Calculated properties

Q: What does BLYP give for Cu10Pt2PdCo (space group Pm, no. 6) (remark: doubtful: it includes the strain energy of another functional's geometry)?
A: The energy of mixing from CoPtCu5 and PdPtCu5 in the R3m structure is 4.415 meV/atom.